aluminum nitride (AlN), Al-site K (KAl), charge +1, spin 3/2, about C3v symmetry, nucleus: Al with 4 N at 1.88 to 1.90 Å, 3.25 Å from the atom with the most spin, mean of 3 alike by HSE06 (remark: a state with opposed spins is lower; the ground state is unsure; the isotropic part lacks core polarization) → ²⁷Al Fermi contact coupling A_iso 0.41 MHz, axial part b of the aluminum-27 hyperfine interaction (A∥ = A_iso + 2b) 0.27 MHz
O/Ir(111) at θ = 1/4 ML, fcc hollow sites, (2×2), band of the antisymmetric Pt-C stretch of CH3 bonded to Pt (one mode per cell) at the reacting site after the step Pt(MeCp)Me3 → C9H15Pt* + H* (Pt(MeCp)Me3 dissociates at a C-H bond of the ring's methyl), in-plane cell area of 1.0 nm² by PBEsol (remark: such values missed their lab check in r2SCAN+rVV10; the product may have lower forms) → ω_harm 554 cm⁻¹
polar orthorhombic (Pca21) HfO2 with Pr on 6.25% of the cation sites and compensating vacancies on 1.56% of the O sites, unstressed, one Hf30Pr2O63 SQS, uniform polarization inversion, SA-type oxygen displacement across the cation planes, Pbcm structure on the path by HSE06 on r²SCAN+rVV10 geometries (remark: 4f levels left out) → calculated bandgap energy (at the transition state) 4.92 eV
wurtzite Ga0.67Sc0.33N(0001) film sandwiched between Al-terminated RuAl(001) electrodes under short-circuit conditions, 8 cation layers, cation-ordered alloy with the minority species in zigzag chains, CsCl-structured RuAl strained into lattice match with the film, sharp-interface monodomain model by RPBE on r²SCAN+rVV10 geometries (remark: the same calculation in r2SCAN+rVV10 missed its lab check; includes any change in the interface's bonding) → change in electron Schottky barrier height on polarization reversal (P away from minus toward the electrode) 0.21 eV
interstitial O near the interface of amorphous Al2O3 on amorphous InGaZnO4, 1.5 Å into the amorphous InGaZnO4 from interface 2, bonded to 1 In + 2 O at charge +2, bonded to 1 Al + 1 Ga + 1 In + 1 Zn at charge -2 by r²SCAN (remark: one site in one model; a metastable level in HSE06; the glass itself may hold the carrier; the same calculation in HSE06 missed its lab check) → Fermi level above the amorphous InGaZnO4 VBM at which charge states +1 and 0 have equal formation energy 0.71 eV
amorphous In-Ga-Zn oxide (In:Ga:Zn = 1:2:1), O atom (bonded to 2 Ga and 1 Zn at 1.82 to 1.93 Å) (the lower in coupling of 2 such), defect-free, quenched sample 7 by LAK on r²SCAN geometries (remark: such values missed their lab check; a learned potential made the glass) → C_Q (e²qQ/h) of ¹⁷O 4.42 MHz
initially unpassivated GaAs(110) with fluorine adsorbed to an areal density of 5.9 atoms/nm², reaction F(g) → F(surface), surface area of 1.35 nm² per cell by RPBE//r²SCAN+rVV10 (remark: r2SCAN+rVV10 missed its lab check on metals; a rebuilt layer, which a real surface needn't reach) → cumulative average reaction energy up to this coverage, starting from zero -4.19 eV
amorphous In-Zn mixed oxide with a molar In-to-Zn ratio of 5:1, 102 O atoms, sample 3, generated by quenching, no defect introduced by LAK on r²SCAN geometries (remark: such values missed their lab check; a learned potential made the glass) → mean absolute ¹⁷O quadrupolar coupling constant C_Q over all sites 2.66 MHz, mean absolute ¹⁷O C_Q of the 27 OM3 sites (M = metal) 3.95 MHz, mean absolute ¹⁷O C_Q of the 73 OM4 sites (M = metal) 2.20 MHz